Computed values

[PBE0-D3(BJ) on r2SCAN+rVV10 geometries] Y2Si2O7 glass, reaction Y-O + H2O → Y-OH + H-O of one molecule with one Y-O bond, one reaction site selected for a low transition state, bond length 2.32 Å, 8 O on the attacked Y, 1 Si and 2 Y on the leaving O, angles to that bond at O of 100° and 163° (remark: not checked against measurements; a learned potential made the glass; other bonds change too; the search is unsure in glasses with a metal): energy of the molecular precursor state relative to the gas-phase molecule plus the empty glass = -1.63 eV
[r2SCAN+rVV10] hydrogenated a-SiCN containing 21 atom % H (Si46N32C26H28 supercell), reaction Si-H + H2O → Si-OH + H2 of one molecule with one Si-H bond, one typical bond, r(Si–H) = 1.49 Å, CN(attacked Si) = 1 H + 1 N + 2 C, CN(leaving H) = 1 Si (remark: not checked against measurements; the glass is a bond-switching model; other bonds change too; this glass's gap and easiest reactions may be those of defects): energy of the molecular precursor state relative to the gas-phase molecule plus the empty glass = -0.38 eV
[r2SCAN on r2SCAN+rVV10 geometries] Si22C22O33H66 supercell representing low-k OSG (SiCOH) with one terminal methyl per Si, reaction Si-O + NH3 → Si-NH2 + H-O of one molecule with one Si-O bond, scission of a representative 1.62 Å bond, with 3 O and 1 C around the attacked silicon and 2 Si subtending 150° at the leaving oxygen (remark: not checked against measurements; the glass is a bond-switching model): energy of the molecular precursor state relative to the gas-phase molecule plus the empty glass = 0.00 eV
[r2SCAN on r2SCAN+rVV10 geometries] hydrogenated amorphous silicon (a-Si:H) containing 10% hydrogen (H12Si108 supercell), reaction Si-H + H2O → Si-OH + H2 of one molecule with one Si-H bond, at one 1.5 Å bond picked as typical, with the attacked Si bonded to 2 H and 2 Si, and the leaving H to 1 Si (remark: not checked against measurements; a learned potential made the glass; some cells of the glass have a lower form): energy of the molecular precursor state relative to the gas-phase molecule plus the empty glass = 0.19 eV
[r2SCAN on r2SCAN+rVV10 geometries] organosilicate glass (SiCOH) with two methyl groups to three Si (modelled as Si27C18O45H54), reaction Si-O + HF → Si-F + H-O of one molecule with one Si-O bond, at one 1.63 Å bond picked as typical, with the attacked Si bonded to 3 O and 1 C, and the leaving O to 2 Si at an angle of 148° to the bond (remark: not checked against measurements; the glass is a bond-switching model): energy of the molecular precursor state relative to the gas-phase molecule plus the empty glass = 0.36 eV
[PBE0-D3(BJ) on r2SCAN+rVV10 geometries] Si4O5N2 glass, reaction Si-N + HF → Si-F + H-N of one molecule with one Si-N bond, cleavage of one typical 1.73 Å bond between the attacked Si (bonded to 2 O, 2 N) and N (bonded to 3 Si, at 131° and 131° to the cleaved bond) (remark: not checked against measurements; a learned potential made the glass): energy of the molecular precursor state relative to the gas-phase molecule plus the empty glass = -0.43 eV
[r2SCAN+rVV10] Si44N62H26 model of a-SiN:H with 20% hydrogen content, reaction Si-N + NH3 → Si-NH2 + H-N of one molecule with one Si-N bond, one typical bond, r = 1.72 Å, θ(Si–N–Si) = 123°/147° to it, nearest neighbors of attacked Si: 4 N, of leaving N: 3 Si (remark: not checked against measurements; the glass is a bond-switching model): energy of the molecular precursor state relative to the gas-phase molecule plus the empty glass = -0.25 eV
[r2SCAN on r2SCAN+rVV10 geometries] amorphous SiO2, reaction Si-O + H2S → Si-SH + H-O of one molecule with one Si-O bond, at one 1.61 Å bond picked as typical, with the attacked Si bonded to 4 O, and the leaving O to 2 Si at an angle of 158° to the bond (remark: not checked against measurements; a learned potential made the glass): energy of the molecular precursor state relative to the gas-phase molecule plus the empty glass = -0.07 eV
[r2SCAN+rVV10] B- and P-doped silica glass with B:P:Si = 3:2:14 (simulated as Si28B6P4O75), reaction P=O + NH3 → P(NH2)-OH of one molecule with one P=O bond, at one 1.45 Å bond picked for a low transition state, with the attacked P bonded to O at 1.45, O at 1.56, O at 1.57 and O at 1.58 Å, and the double bond's O to P at 1.45 Å, the 2nd of 2 such (remark: not checked against measurements; the glass is a bond-switching model): energy of the molecular precursor state relative to the gas-phase molecule plus the empty glass = -0.46 eV
[rev-vdW-DF2 on r2SCAN+rVV10 geometries] amorphous Zn2SiO4, reaction Zn-O + H2O → Zn-OH + H-O of one molecule with one Zn-O bond, at one 2.07 Å bond picked as typical, with the attacked Zn bonded to 5 O, and the leaving O to 1 Si and 3 Zn at angles of 96°, 117° and 121° to the bond (remark: not checked against measurements; a learned potential made the glass; other bonds change too; the search is unsure in glasses with a metal): energy of the molecular precursor state relative to the gas-phase molecule plus the empty glass = 0.82 eV
[r2SCAN+rVV10] hydrogenated amorphous silicon carbonitride (SiCN:H) with 39% H (modelled as Si36N22C28H54), reaction Si-N + HCl → Si-Cl + H-N of one molecule with one Si-N bond, at one 1.77 Å bond picked for a low transition state, with the attacked Si bonded to 1 H, 1 N and 2 C, and the leaving N to 1 H and 2 Si at angles of 114° and 121° to the bond (remark: not checked against measurements; the glass is a bond-switching model): energy of the molecular precursor state relative to the gas-phase molecule plus the empty glass = -0.39 eV
[PBE0-D3(BJ) on r2SCAN+rVV10 geometries] amorphous SrTiO3, reaction Ti-O + H2O → Ti-OH + H-O of one molecule with one Ti-O bond, at one 1.83 Å bond picked as typical, with the attacked Ti bonded to 5 O, and the leaving O to 2 Ti and 2 Sr at angles of 90°, 94° and 129° to the bond (remark: not checked against measurements; a learned potential made the glass; other bonds change too; the search is unsure in glasses with a metal): energy of the molecular precursor state relative to the gas-phase molecule plus the empty glass = -0.22 eV
[rev-vdW-DF2 on r2SCAN+rVV10 geometries] SiOCN glass (H atomic fraction 11%, model stoichiometry Si40O40N18C10H14), reaction Si-N + HF → Si-F + H-N of one molecule with one Si-N bond, cleavage of one typical 1.72 Å bond between the attacked Si (bonded to 2 O, 2 N) and N (bonded to 3 Si, at 122° and 127° to the cleaved bond) (remark: not checked against measurements; the glass is a bond-switching model): energy of the molecular precursor state relative to the gas-phase molecule plus the empty glass = -0.34 eV
[r2SCAN+rVV10] GeS2 glass, reaction Ge-S + HF → Ge-F + H-S of one molecule with one Ge-S bond, representative scissile bond of 2.26 Å, attacked Ge center 4-fold coordinated by S, departing S 2-fold by Ge with a bond angle of 82° (remark: not checked against measurements; a learned potential made the glass): energy of the molecular precursor state relative to the gas-phase molecule plus the empty glass = -0.01 eV
[r2SCAN+rVV10] hydrogenated amorphous silicon carbide (SiC:H) with 42% H (modelled as Si40C44H60), reaction Si-C + H2 → Si-H + H-C of one molecule with one Si-C bond, at one 1.97 Å bond picked for a low transition state, with the attacked Si bonded to 3 C and 1 Si, and the leaving C to 2 H and 2 Si at angles of 103°, 110° and 130° to the bond (remark: not checked against measurements; the glass is a bond-switching model): energy of the molecular precursor state relative to the gas-phase molecule plus the empty glass = 0.74 eV
[r2SCAN on r2SCAN+rVV10 geometries] SiBCN glass (H atomic fraction 8%, model stoichiometry Si28B24N54C8H10), reaction B-C + HF → B-F + H-C of one molecule with one B-C bond, single bond of length 1.59 Å chosen for a low saddle-point energy, nearest neighbours 2 N and 1 C for the attacked B, 3 B and 1 Si for the leaving C, angles to the bond at the latter 99°, 116° and 126° (remark: not checked against measurements; the glass is a bond-switching model; this glass's gap and easiest reactions may be those of defects): energy of the molecular precursor state relative to the gas-phase molecule plus the empty glass = -0.66 eV
[PBE0-D3(BJ) on r2SCAN+rVV10 geometries] HfO2 glass, reaction Hf-O + H2O → Hf-OH + H-O of one molecule with one Hf-O bond, reaction at one typical 2.21 Å bond, where the attacked Hf has 6 O ligands and the departing O binds 4 Hf at 92°, 97° and 121° to that bond (remark: not checked against measurements; a learned potential made the glass; other bonds change too; the search is unsure in glasses with a metal): energy of the molecular precursor state relative to the gas-phase molecule plus the empty glass = 1.05 eV
[r2SCAN on r2SCAN+rVV10 geometries] Ta2O5 glass, reaction Ta-O + NH3 → Ta-NH2 + H-O of one molecule with one Ta-O bond, for one 2.04 Å Ta–O bond chosen for its low-energy transition state, attacked Ta coordinated by 6 O, leaving O by 2 Ta, Ta–O–Ta angle 159° (remark: not checked against measurements; a learned potential made the glass; other bonds change too; the search is unsure in glasses with a metal; includes a lasting rearrangement of the glass): energy of the molecular precursor state relative to the gas-phase molecule plus the empty glass = -0.48 eV
[r2SCAN+rVV10] methyl-terminated OSG (SiCOH) with Me/Si ≈ 0.33 (Si30C10O55H30 cell), reaction Si-CH3 + NH3 → Si-NH2 + CH4 of one molecule with one Si-CH3 bond, scission of a representative 1.83 Å bond, with 3 O and 1 C around the attacked silicon and 3 H and 1 Si around the leaving carbon, whose other bonds lie 109°, 111° and 112° from it (remark: not checked against measurements; the glass is a bond-switching model): energy of the molecular precursor state relative to the gas-phase molecule plus the empty glass = -0.41 eV
[PBE0-D3(BJ) on r2SCAN+rVV10 geometries] amorphous Si2N2O, reaction Si-N + H2 → Si-H + H-N of one molecule with one Si-N bond, at one 1.73 Å bond picked as typical, with the attacked Si bonded to 1 O and 3 N, and the leaving N to 3 Si at angles of 86° and 119° to the bond (remark: not checked against measurements; a learned potential made the glass): energy of the molecular precursor state relative to the gas-phase molecule plus the empty glass = 0.78 eV
[r2SCAN on r2SCAN+rVV10 geometries] SiO2 (amorphous, Si:OH = 6:1, model formula Si36O75H6), reaction Si-OH + H2 → Si-H + H2O of one molecule with one Si-OH bond, attack on the Si of one SiO4 unit, at a 1.6 Å bond selected for a low-lying product, leaving O attached to 1 H and 1 Si at an angle of 118° (remark: not checked against measurements; the glass is a bond-switching model): energy of the molecular precursor state relative to the gas-phase molecule plus the empty glass = -0.04 eV
[r2SCAN on r2SCAN+rVV10 geometries] Al3O3N glass, reaction Al-N + H2O → Al-OH + H-N of one molecule with one Al-N bond, at one bond of length 1.87 Å chosen for a low saddle-point energy, nearest neighbours 3 O and 1 N for the attacked Al and 4 Al for the leaving N (at 87°, 116° and 129° relative to the bond) (remark: not checked against measurements; a learned potential made the glass; other bonds change too; the search is unsure in glasses with a metal): energy of the molecular precursor state relative to the gas-phase molecule plus the empty glass = 0.08 eV
[r2SCAN on r2SCAN+rVV10 geometries] fluorinated silicate glass (SiOF) containing 7 at.% F (Si36F8O68 cell), reaction Si-O + H2O → Si-OH + H-O of one molecule with one Si-O bond, representative scissile bond of 1.63 Å, attacked Si center 4-fold coordinated by O, departing O 2-fold by Si with a bond angle of 130° (remark: not checked against measurements; the glass is a bond-switching model): energy of the molecular precursor state relative to the gas-phase molecule plus the empty glass = 0.45 eV
[rev-vdW-DF2 on r2SCAN+rVV10 geometries] phosphosilicate glass (PSG) with P:Si = 1:8 (Si32P4O74 model), reaction P=O + HF → P(F)-OH of one molecule with one P=O bond, at one typical double bond, 1.45 Å long, between O bonded to 1 P in all and the attacked P, whose O ligands lie at 1.45, 1.57, 1.57 and 1.58 Å (remark: not checked against measurements; the glass is a bond-switching model): energy of the molecular precursor state relative to the gas-phase molecule plus the empty glass = -0.66 eV